| compound | space group | system | theory | remark | result | experimental value |
|---|---|---|---|---|---|---|
| Al3 Nb5 | Cmmm | with the lattice vectors of Nb5In3 | PET-MAD-S 1.6 (machine-learned potential) | without LO-TO splitting | highest phonon wavenumber at q = 0 (without LO–TO splitting) 263 cm-1 | - |
| ordered In2As0.5P0.5Bi | I-4 | -0.75% (001) biaxial strain | PBEsol | - | theoretical band gap 0.00 eV | - |
| Ca6AgAuIn4 | I4/mmm | - | PET-OMat-S (machine-learned potential) | doubtful: it relaxed to a cell whose proportions differ from the given one's by over 8% | E_form -0.51 eV/atom | - |
| reidite (zirconium orthosilicate) | I41/a | +2.4% (001) biaxial strain | HSE06 | - | theoretical band gap 5.82 eV | unstrained ZrSiO4 (phase not stated): band gap = 6.5 eV |
| In1 S3 Si1 | P-31m | +1% biaxial strain parallel to (0001), zero out-of-plane strain | HSE06+D3 | - | wavenumber of the lowest-lying optical phonon at the Brillouin zone centre (negative if imaginary) 54.35 cm-1 | - |
| LiGeP | P3m1 | - | PBEsol | - | elastic modulus C13 14.74 GPa; elastic modulus C33 53.65 GPa; elastic modulus C44 12.54 GPa; Poisson's ratio (Hill) 0.246; speed of sound (longitudinal, polycrystalline) 4.818 km/s; transverse acoustic velocity vT in polycrystalline form 2.796 km/s | - |
| In1 Se2 Y1 | Amm2 | - | r2SCAN | - | wavenumber of the lowest-lying optical phonon at the Brillouin zone centre (negative if imaginary) 29.14 cm-1 | - |
| Al1 Lu1 N4 Sc2 | R3m | - | HSE06 | - | theoretical min. direct gap 2.496 eV | - |
| Mo3 Nb4 Ti1 | P4/mmm | - | PBEsol | without LO-TO splitting | highest phonon wavenumber at q = 0 (without LO–TO splitting) 252 cm-1 | - |
| ordered Mg0.25Zn0.75S0.75Te0.25 | P3m1 | - | r2SCAN | - | theoretical band gap 0.58 eV | - |
| ordered TaW0.5Mo0.5As2 | Amm2 | - | PET-OMat-S (machine-learned potential) | - | wavenumber of the lowest-lying optical phonon at the Brillouin zone centre (negative if imaginary) 81.01 cm-1 | - |
| C2 Si2 Ti3 V1 | Pmm2 | - | optB86b-vdW | - | D(E) averaged from about 0.2 eV below to about 0.2 eV above EF 0.616 states/eV per atom | - |
| Al3 Nb2 | Fdd2 | - | MS2 | - | theoretical band gap 0.00 eV | - |
| Al1 C2 Mg1 Mo4 | P-6m2 | - | MACE-MPA-0 (machine-learned potential) | - | elastic modulus C44 73.02 GPa; Poisson's ratio (Hill) 0.294; speed of sound (longitudinal, polycrystalline) 5.930 km/s; transverse acoustic velocity vT in polycrystalline form 3.202 km/s; Debye characteristic temperature from elastic data 443.6 K | - |
| ordered Al0.25Ga0.75SF | P3m1 | - | vdW-DF3-opt2 | - | theoretical min. direct gap 3.249 eV | - |
| PbMg2ZnSeTe3 | Amm2 | - | LAK | doubtful: it includes the strain energy of another functional's geometry | E_form -0.61 eV/atom | - |
| AgCu2SbTe4 | I-42m | - | r2SCAN | - | wavenumber of the lowest-lying optical phonon at the Brillouin zone centre (negative if imaginary) 38.29 cm-1 | - |
| Al1 Pd2 Ta1 | P4/mmm | +2% (001) biaxial strain | PBEsol | - | wavenumber of the lowest-lying optical phonon at the Brillouin zone centre (negative if imaginary) 117.6 cm-1 | - |
| Sn1 V2 | I4/mmm | under an applied pressure of 3 GPa | r2SCAN+SOC | - | volume 15.4 Å³/atom | - |
| Bi1 Hf1 Ni1 | F-43m | +3% biaxial strain parallel to (110), zero out-of-plane strain | r2SCAN | - | average distance from each atom to its closest neighbor 2.722 Å; shortest center-to-vertex distance in the Ni coordination polyhedron 2.722 Å; maximum first-shell Ni–neighbour separation r_max 2.768 Å | - |
| Ag2CuTaTe4 | P-42m | at 3 GPa | vdW-DF2 | - | theoretical min. direct gap 1.506 eV | - |
| ZnZrF6 | R-3 | - | optB88-vdW | doubtful: it relaxed to a cell whose proportions differ from the given one's by over 8% | theoretical band gap 6.04 eV | - |
| magnesium indium sulfide | I-42m | - | PET-OMat-S+D3(BJ) (machine-learned potential) | without LO-TO splitting | highest phonon wavenumber at q = 0 (without LO–TO splitting) 347 cm-1 | - |
| Au6 Ga3 Nb2 Ta1 | Cmmm | - | HSEsol | - | theoretical band gap 0.00 eV | - |
| F6 Li1 Sr1 Zn1 | P312 | +0.75% (0001) biaxial strain | HSE06 | without LO-TO splitting | highest phonon wavenumber at q = 0 (without LO–TO splitting) 446 cm-1 | - |
| BeS | P63/mmc | - | RPA@r2SCAN | - | energy relative to wurtzite 568.5 meV per atom | - |
| Au2 Cd2 Mg1 Y1 | P-3m1 | - | PBEsol | - | wavenumber of the lowest-lying optical phonon at the Brillouin zone centre (negative if imaginary) 51.25 cm-1 | - |
| strontium orthovanadate | R-3m | -3.6% (0001) biaxial strain | PET-OMAD-S+D3(BJ) (machine-learned potential) | - | strain energy 17.07 meV per atom; half-trace of the in-plane stress tensor (compression negative) -6.042 GPa | - |
| V4TiC4 | I4/m | - | HSEsol+SOC | - | theoretical band gap 0.00 eV | - |
| L21 ZrPd2In | - | - | r2SCAN | - | density 9.763 g/cm3; average distance from each atom to its closest neighbor 2.849 Å; unit-cell parameter a 6.581 Å; ⟨d⟩ from the Zr site to its 8 NNs 2.849 Å | a = 6.536 Å (L2_1 Heusler, polycrystal, powder XRD) |
| C1 Hf1 Ti2 | Cmmm | - | HSE06 | - | D(E) averaged from about 0.2 eV below to about 0.2 eV above EF 0.517 states/eV per atom; mean Fermi velocity ⟨vF⟩ 3.977 10⁵ m/s | - |
| ordered RbAuSe0.5Te0.25S0.25 | Imm2 | - | r2SCAN | - | volume 33.7 Å³/atom | - |